DFT (PBEsol) predicts that a tetragonal TiCrN2(110) slab (#123) (6.2 Å thin film) has a surface energy of 1.40 J/m2.

HSE06 hybrid DFT gives a neutral native N interstitial (N_i) in cubic Ge3N4 (#220) (supercell size: 28 atoms) a calculated widest gap near the Fermi level of 1.663 eV, a calculated gap between filled and empty levels of 1.663 eV, a net spin moment of the cell of 1 μB and a largest spin moment on one atom of 0.352 μB.

HSE06 hybrid DFT predicts that a tetragonal B2Te5(100) slab (#87) (7.6 Å thin film) has a calculated smallest direct gap of 1.541 eV.

DFT (PBEsol) gives a neutral Ga-site vacancy (V_Ga) in GaAs (32-atom host supercell, Ga-rich regime) (remark: doubtful) a formation energy of 3.32 eV.

HSE06@PBE gives orthorhombic Mg2ZnO3 (#71) a calculated smallest direct gap of 4.932 eV.

rev-vdW-DF2 gives Sb substituting for Ge in GeBi2Te4 (R-3m) (1 in 4) a substitution energy of 0.46 eV.

GFN1-xTB (tight binding) gives orthorhombic SnGeSi8C10 (#21) a shear modulus (Hill average) of 125.6 GPa, a Young's modulus (Hill average) of 310.5 GPa, a highest zone-centre vibration of the computed cell of 758.7 cm⁻¹ and an energy of mixing from SnSi4C5 and GeSi4C5 in the I-4m2 structure of -7.024 meV/atom.

HSE06@PBE gives Rb4PdPtC4 (C2/m) a calculated band gap of 2.21 eV.

DFT (PBE) gives orthorhombic MgGeAsP (#24) a formation energy of -0.30 eV/atom.

As measured, Fe0.4Ni0.6 (alloy, Fm-3m) has a saturation moment per atom of 1.45 μB. DFT (PBEsol) gives monoclinic Fe2Ni3 (#12) a net magnetic moment of 1.40 μB/atom.

LAK gives an ultrathin sheet of monoclinic BiSb3Se3Te3 (#6) (2 monolayers) (remark: doubtful) an electron affinity of 3.92 eV.

SevenNet-0 (machine-learned potential) gives monoclinic Ba2Ca2Li3MgZn4 (#6) a bulk modulus of 21 GPa.

DFT (PBEsol) gives a rhombohedral MnFePtNi(11-20) slab (#160) (8.0 Å thin film) (remark: not the ground state) a net magnetic moment of 1.78 μB/atom.

r2SCAN meta-GGA gives a substitutional In impurity at the Sb site (In_Sb) in trigonal Hf6NiSb2 (#157) (on 1 of 6 sublattice sites) (remark: doubtful: it includes the strain energy of another functional's geometry) a substitution energy of 1.29 eV.

DFT (PBE) predicts that neutral interstitial N (N_i) in Cu (supercell size: 27 atoms) has a largest shift of a host atom of 0.111 Å.

DFT (PBEsol) predicts that the (11-20) surface of GePb3C3Sn (P3m1) (7.9 Å film) has a surface energy of 0.83 J/m2.

r2SCAN meta-GGA gives monoclinic Sn2PbSi (#11) a shortest distance between two atoms of 2.602 Å.

DFT (PBE) gives an orthorhombic CuS2(100) slab (#58) (7.1 Å thin film) a mean distance to the nearest neighbour of 2.143 Å, a distance between the film's outermost nuclei of 6.364 Å and a shortest distance between two atoms of 2.043 Å.

DFT (PBEsol) predicts that N substituting for O in Zr3O (P6322) (1 in 6) has a lattice constant a of 5.591 Å, a lattice constant c of 5.160 Å, a mean distance from the doped site to its 6 nearest neighbours of 2.234 Å and a change in volume per atom of 0.216 %.

Experiment gives bulk CuInSe2 (tetragonal, I-42d) a band gap of 1.01 eV (direct). HSEsol gives a chalcopyrite CuInSe2(110) slab (#122) (8.1 Å thin film) a calculated band gap of 1.55 eV.

DFT (PBE) gives the (110) surface of PtPdAuIn (Pmm2) (4.8 Å film) a surface energy of 0.88 J/m2.

r²SCAN+D3(BJ) predicts that an ultrathin sheet of monoclinic Mo4Se5S3 (#8) (2 monolayers) has a calculated band gap of 1.25 eV.

rev-vdW-DF2 predicts that a substitutional Fe impurity at the Nb site (Fe_Nb) in trigonal NbSnS2Se2 (#156) (on 1 of 4 sublattice sites) (remark: doubtful) has a substitution energy of 1.93 eV.

DFT-LDA gives monoclinic TaNbP2 (#7) (remark: doubtful: it includes the strain energy of another functional's geometry) a formation energy of -1.08 eV/atom.